DFT results

A substitutional Ti atom in molybdenum (substituted fraction x = 1/32) was studied in TPSS, where its electronic density of states near the Fermi level (within about 0.4 eV) equals 0.622 states/eV per atom.
La2ZnIn in P4/mmm, no. 123 was studied in HSE06 hybrid DFT (remark: doubtful: it includes the strain energy of another functional's geometry), where its ΔEf equals -0.49 eV per atom.